Computed values

| compound | space group | system | theory | strain perpendicular to the (11-20) plane [%] |
|---|---|---|---|---|
| AlB2N3 | P3m1 | -1% biaxial strain in the (11-20) plane | r2SCAN | 0.474 |